First-principles data

W2TaTi [P-3m1, trigonal]; PET-OMAD-S (machine-learned potential); V/N 16 A^3/atom
FeCrSb2 [P-3m1, trigonal]; PBEsol; V/N 18 A^3/atom